DFT results

| Crystal | Space group | System | expt. | Theory | Remark | Result |
|---|---|---|---|---|---|---|
| TaNi6Sn | P4/mmm, no. 123 | - | - | r²SCAN | - | absorption of a small sphere in water (400 to 700 nm) 12 μm²/μm³; absorption of a small sphere in water (700 to 1350 nm) 2.7 μm²/μm³ |
| TiSe2 | Fd-3m, no. 227 | - | - | r²SCAN | - | nearest neighbours (Ti–Se) 2.56 Å |
| Mo5B6 | Cmmm, no. 65 | - | - | r²SCAN | - | shear modulus 203 GPa; Young's modulus 505 GPa; Poisson ratio 0.24; density 8.35 g/cm³; hydrostatic bulk modulus 324 GPa; universal anisotropy index 0.09 |
| Tb3Fe5O12 garnet | - | - | - | r2SCAN+U | - | effective density of valence states at 300 K 7e+19 per cm³; distance to the next valence band of its spin 0.00 eV; distance to the valence top of the other spin 0.12 eV |
| IrPt2Zn4 | Cmmm, no. 65 | - | - | r²SCAN | - | width of hyperbolic range 0.00 eV; mean interband ε2 from 800 to 2500 nm 40 |
| Cu2InSe2S | Cc, no. 9 | - | - | r²SCAN | - | elastic constant (C44) 16.3 GPa; elastic constant (C55) 19.5 GPa; elastic constant (C66) 26.2 GPa; elastic constant (C15) 9.5 GPa; elastic constant (C25) -9.0 GPa; elastic constant (C35) 0.0 GPa |
| TlCrBr4 | C2/c, no. 15 | - | - | r2SCAN+U+rVV10 | - | mean spins with what they induce (Cr) 3 μB |
| KMnF4 | P2_1/c, no. 14 | - | - | r2SCAN+U | - | field gradient Vzz (K) 1.55 ×10²¹ V/m²; field gradient's asymmetry (K) 0.65; quadrupole coupling size (K) 2.27 MHz; highest NQR line (K) 1.21 MHz |
| Cd2RhF8 | C2/m, no. 12 | - | - | r2SCAN shifted to the HSE06 gap | - | refractive index at 589 nm (at 18° from b) 1.68; refractive index at 589 nm (at 34° from a) 1.78; refractive index at 589 nm (at 13° from c) 1.95 |
| V2Pd9Sb | P4/mmm, no. 123 | - | - | r²SCAN | metallic, and in good metals electrons carry most of the heat | bulk over shear modulus 2.45; longitudinal sound speed 4.96 km/s; transverse sound speed 2.55 km/s; mean sound speed 2.86 km/s; Debye temperature 344 K; minimum lattice thermal conductivity 0.91 W/(m K) |
| ordered Cs1.5Na0.5US3 | C2/m, no. 12 | - | - | r2SCAN+rVV10 | - | spin polarisation of current 100 % |
| RbGdTeS | R3m, no. 160 | - | - | r2SCAN+rVV10 | - | mean electron mass 0.71 electron masses |
| KAgCdSe2 | Cmme, no. 67 | - | - | r2SCAN+rVV10 | - | mean electron mass 0.28 electron masses |
| C4H6N4O | P2_1/c, no. 14 | - | - | r2SCAN + spin-orbit coupling | - | valence spin splitting 0.00 meV; valence spin splitting coefficient α 0.00 eV Å; conduction spin splitting 0.00 meV; conduction spin splitting coefficient α 0.00 eV Å |
| Rb2Po5 | C2/m | - | - | r2SCAN+rVV10 | - | mean Bader basin volume (Rb) 30.1 Å³; mean Bader basin volume (Po) 46.8 Å³ |
| Sc6BiAs2P3 | C2/m, no. 12 | - | - | r²SCAN | - | resistivity times mean free path along worst axis 54.0 ×10⁻¹⁶ Ω m² |
| Ag5Zn2Al2 | P-1 | - | - | r²SCAN | - | permittivity at 633 nm (ε1) -13; permittivity at 633 nm (ε2) 20 |
| K6Tl2Sb3 | C2/c | - | - | r²SCAN | - | r2SCAN gap without the coupling 0.39 eV |
| C16H19OP | P2_1, no. 4 | - | - | r2SCAN+rVV10 | - | nearest neighbours (C–H) 1.08 Å; nearest neighbours (C–C) 1.39 Å; nearest neighbours (P–O) 1.50 Å |
| LaNiRhP2 | P4/nmm, no. 129 | - | - | r²SCAN | - | mean Bader basin volume (La) 19.0 Å³; mean Bader basin volume (Ni) 11.8 Å³; mean Bader basin volume (Rh) 16.6 Å³; mean Bader basin volume (P) 16.4 Å³ |
| V2OF5 | P1, no. 1 | - | - | r2SCAN+U | - | elastic constant (C45) -0.7 GPa; elastic constant (C46) 1.0 GPa; elastic constant (C56) 29.2 GPa |
| Y3CoSi3 | C2/m, no. 12 | - | - | r²SCAN | - | plasma frequency 1.35 eV; rms Fermi velocity 1.60 ×10⁵ m/s; resistivity times mean free path 53.4 ×10⁻¹⁶ Ω m²; lowest plasma frequency 1.01 eV; highest plasma frequency 1.50 eV; resistivity times mean free path along best axis 45.0 ×10⁻¹⁶ Ω m² |
| CsK4Ag3F12 | Im-3 | - | - | r²SCAN | - | site moments (Ag) 0.36 μB; site moments (F) 0.07 μB |
| SrCo2Si2 | Fddd, no. 70 | - | - | r²SCAN | metallic, and in good metals electrons carry most of the heat | bulk over shear modulus 2.40; longitudinal sound speed 5.53 km/s; transverse sound speed 2.86 km/s; mean sound speed 3.21 km/s; Debye temperature 371 K; minimum lattice thermal conductivity 0.95 W/(m K) |
| Ho | Fm-3m | - | Ho (P63/mmc): shear modulus 27.24 GPa, Young's modulus 65 GPa (polycrystal, 298 K), density 8.79 g/cm³ (293 K); Ho (hcp, P63/mmc): Poisson's ratio 0.255; Ho (hexagonal, P63/mmc): bulk modulus 40.2 GPa | r²SCAN | - | shear modulus 21.9 GPa; Young's modulus 55.8 GPa; Poisson ratio 0.27; density 8.86 g/cm³; hydrostatic bulk modulus 40.6 GPa; universal anisotropy index 1.2 |
| Ag2CO2Br2 | C2/m, no. 12 | - | - | r2SCAN+rVV10 | - | volume 21.9 Å³ per atom |
| LaYIrZn | F-43m, no. 216 | 193Ir Mössbauer spectroscopy | - | r²SCAN | - | isomer shift against Ir metal (Ir) 1.74 mm/s; quadrupole splitting (Ir) 0.00 mm/s |
| SrCa2Ag9 | R-3m, no. 166 | - | - | r²SCAN | - | states at the Fermi level 0.32 per eV per atom |
| Rh2ZrIn | I4/mmm, no. 139 | - | - | r²SCAN | - | nearest neighbours (Rh–In) 2.81 Å; nearest neighbours (Rh–Zr) 2.81 Å |
| Rb2FeSe3 | Cmcm, no. 63 | - | - | r2SCAN+rVV10 | - | nearest neighbours (Fe–Se) 2.33 Å; nearest neighbours (Rb–Se) 3.47 Å |
| Rb2Zn3SiP4 | C222, no. 21 | - | - | r²SCAN | - | electron mass (along c) 0.19 m_e; electron mass (along a) 0.20 m_e; electron mass (along b) 43 m_e |
| Ti3C2Bi | P6_3/mmc, no. 194 | - | - | r²SCAN | - | bulk modulus 144 GPa |